{"compound": "porous carbon-doped oxide (SiCOH) with a methyl-to-silicon ratio of 2:3 (Si27C18O45H54 supercell)", "system": "reaction Si-CH3 + H2S → Si-SH + CH4 of one molecule with one Si-CH3 bond, at one 1.84 Å bond picked as typical, with the attacked Si bonded to O at 1.62, O at 1.62, O at 1.64 and C at 1.84 Å, and the leaving C to H at 1.09, H at 1.09, H at 1.09 and Si at 1.84 Å at angles of 111°, 111° and 111° to the bond", "method": "r²SCAN+rVV10", "remark": "this method missed its lab check on reaction energies; the glass is a bond-switching model", "free energy of reaction (each gas at 1 bar, with the by-product removed to the gas, 25 °C) [eV]": -0.49, "free energy of reaction (each gas at 1 bar, with the by-product removed to the gas, 400 °C) [eV]": -0.42, "free energy of reaction (each gas at 1 bar, with the by-product removed to the gas, 900 °C) [eV]": -0.32}
{"compound": "carbon-doped oxide (SiCOH) with one CH3 per Si (amorphous Si22C22O33H66 model)", "system": "reaction Si-O + H2S → Si-SH + H-O of one molecule with one Si-O bond, at one 1.61 Å bond picked as typical, with the attacked Si bonded to 3 O and 1 C, and the leaving O to 2 Si at an angle of 149° to the bond", "method": "r²SCAN+rVV10", "remark": "this method missed its lab check on reaction energies; the glass is a bond-switching model", "free energy of reaction (each gas at 1 bar, 25 °C) [eV]": 1.54, "free energy of reaction (each gas at 1 bar, 400 °C) [eV]": 2.11, "free energy of reaction (each gas at 1 bar, 900 °C) [eV]": 2.81}
{"compound": "amorphous In2O3", "system": "reaction In-O + H2 → In-H + H-O of one molecule with one In-O bond, at one 2.05 Å bond picked for a low product, with the attacked In bonded to 5 O, and the leaving O to 3 In at angles of 100° and 141° to the bond", "method": "r²SCAN+rVV10", "remark": "this method missed its lab check on reaction energies; a learned potential made the glass; other bonds change too; the search is unsure in glasses with a metal; reducing the cations instead may be far more favourable; the attacked bond doesn't fully break", "free energy of reaction (each gas at 1 bar, 25 °C) [eV]": 0.06, "free energy of reaction (each gas at 1 bar, 400 °C) [eV]": 0.56, "free energy of reaction (each gas at 1 bar, 900 °C) [eV]": 1.24}
{"compound": "hydrogenated amorphous silicon-carbon alloy (a-SiC:H) with 42 at.% H (model composition Si40C44H60)", "system": "reaction Si-CH3 + HBr → Si-Br + CH4 of one molecule with one Si-CH3 bond, at one 1.86 Å bond picked as typical, with the attacked Si bonded to 4 C, and the leaving C to 3 H and 1 Si at angles of 107°, 113° and 114° to the bond", "method": "r²SCAN+rVV10", "remark": "this method missed its lab check on reaction energies; the glass is a bond-switching model", "free energy of reaction (each gas at 1 bar, with the by-product removed to the gas, 25 °C) [eV]": -1.07, "free energy of reaction (each gas at 1 bar, with the by-product removed to the gas, 400 °C) [eV]": -1.03, "free energy of reaction (each gas at 1 bar, with the by-product removed to the gas, 900 °C) [eV]": -0.95}
{"compound": "BPSG with an atomic ratio B:P:Si = 3:2:14 (modeled as Si28B6P4O75)", "system": "reaction P=O + H2 → P(H)-OH of one molecule with one P=O bond, at one 1.45 Å bond picked as typical, with the attacked P bonded to O at 1.45, O at 1.56, O at 1.56 and O at 1.58 Å, and the double bond's O to 1 P", "method": "r²SCAN+rVV10", "remark": "this method missed its lab check on reaction energies; the glass is a bond-switching model", "free energy of reaction (each gas at 1 bar, 25 °C) [eV]": 1.34, "free energy of reaction (each gas at 1 bar, 400 °C) [eV]": 1.84, "free energy of reaction (each gas at 1 bar, 900 °C) [eV]": 2.52}
{"compound": "non-crystalline GeSe", "system": "reaction Ge-Se + H2O → Ge-OH + H-Se of one molecule with one Ge-Se bond, at one 2.43 Å bond picked for a low transition state, with the attacked Ge bonded to 2 Se and 2 Ge, and the leaving Se to 2 Ge at an angle of 94° to the bond", "method": "r²SCAN+rVV10", "remark": "this method missed its lab check on reaction energies; a learned potential made the glass", "free energy of reaction (each gas at 1 bar, 25 °C) [eV]": 0.65, "free energy of reaction (each gas at 1 bar, 400 °C) [eV]": 1.23, "free energy of reaction (each gas at 1 bar, 900 °C) [eV]": 1.94}
{"compound": "densified non-crystalline SiO2", "system": "reaction Si-O + H2 → Si-H + H-O of one molecule with one Si-O bond, at one 1.63 Å bond picked as typical, with the attacked Si bonded to 4 O, and the leaving O to 2 Si at an angle of 131° to the bond", "method": "r²SCAN+rVV10", "remark": "this method missed its lab check on reaction energies; the glass is a bond-switching model", "free energy of reaction (each gas at 1 bar, 25 °C) [eV]": 2.32, "free energy of reaction (each gas at 1 bar, 400 °C) [eV]": 2.79, "free energy of reaction (each gas at 1 bar, 900 °C) [eV]": 3.42}
{"compound": "amorphous SiOₓ with x = 1.5 (modelled as Si44O66)", "system": "reaction Si-Si + HCl → Si-Cl + H-Si of one molecule with one Si-Si bond, at one 2.31 Å bond picked as typical, with the attacked Si bonded to 1 O and 3 Si, and the leaving Si to 3 O and 1 Si at angles of 105°, 111° and 116° to the bond", "method": "r²SCAN+rVV10", "remark": "this method missed its lab check on reaction energies; the glass is a bond-switching model", "free energy of reaction (each gas at 1 bar, 25 °C) [eV]": 0.62, "free energy of reaction (each gas at 1 bar, 400 °C) [eV]": 1.21, "free energy of reaction (each gas at 1 bar, 900 °C) [eV]": 1.98}
{"compound": "non-crystalline WO3", "system": "reaction W-O + H2 → W-H + H-O of one molecule with one W-O bond, at one 1.7 Å bond picked for a low product, with the attacked W bonded to 4 O, and the leaving O to 1 W", "method": "r²SCAN+rVV10", "remark": "this method missed its lab check on reaction energies; a learned potential made the glass; other bonds change too; its cells are open ones, with large voids; the search is unsure in glasses with a metal; reducing the cations instead may be far more favourable; the attacked bond doesn't fully break", "free energy of reaction (each gas at 1 bar, 25 °C) [eV]": 0.31, "free energy of reaction (each gas at 1 bar, 400 °C) [eV]": 0.80, "free energy of reaction (each gas at 1 bar, 900 °C) [eV]": 1.45}
{"compound": "non-crystalline Hf2Si2O5N2", "system": "reaction Hf-N + H2 → Hf-H + H-N of one molecule with one Hf-N bond, at one 2.01 Å bond picked for a low transition state, with the attacked Hf bonded to 3 O and 2 N, and the leaving N to 4 Hf at angles of 96°, 103° and 151° to the bond", "method": "r²SCAN+rVV10", "remark": "this method missed its lab check on reaction energies; a learned potential made the glass; other bonds change too; the search is unsure in glasses with a metal; the attacked bond doesn't fully break", "free energy of reaction (each gas at 1 bar, 25 °C) [eV]": 0.28, "free energy of reaction (each gas at 1 bar, 400 °C) [eV]": 0.78, "free energy of reaction (each gas at 1 bar, 900 °C) [eV]": 1.47}
{"compound": "non-crystalline La2Si2O7", "system": "reaction La-O + HBr → La-Br + H-O of one molecule with one La-O bond, at one 2.64 Å bond picked for a low product, with the attacked La bonded to 9 O, and the leaving O to 3 La at angles of 95° and 138° to the bond", "method": "r²SCAN+rVV10", "remark": "this method missed its lab check on reaction energies; a learned potential made the glass; other bonds change too; the search is unsure in glasses with a metal; the molecule falls apart with no barrier; the attacked bond doesn't fully break", "free energy of reaction (each gas at 1 bar, 25 °C) [eV]": -1.36, "free energy of reaction (each gas at 1 bar, 400 °C) [eV]": -0.78, "free energy of reaction (each gas at 1 bar, 900 °C) [eV]": -0.04}
{"compound": "amorphous silicon oxycarbide with 9% C and no H (modelled as Si42C10O64)", "system": "reaction Si-O + CH3OH → Si-OCH3 + H-O of one molecule with one Si-O bond, at one 1.67 Å bond picked for a low transition state, with the attacked Si bonded to 4 O, and the leaving O to 2 Si at an angle of 133° to the bond", "method": "r²SCAN+rVV10", "remark": "this method missed its lab check on reaction energies; the glass is a bond-switching model", "free energy of reaction (each gas at 1 bar, 25 °C) [eV]": -1.16, "free energy of reaction (each gas at 1 bar, 400 °C) [eV]": -0.55, "free energy of reaction (each gas at 1 bar, 900 °C) [eV]": 0.22}